Computed values

At the r2SCAN+rVV10 level, hexagonal CdPbSSe (P$\bar{6}$m2) shows a ΔE$_f$ of -0.66 eV atom⁻¹.
According to HSE06, orthorhombic SnPb$_3$C$_2$Ge$_2$ (Pmm2) (+1.6% biaxial strain in the (001) plane, other dimensions held) has a theoretical bandgap energy of 0.00 eV.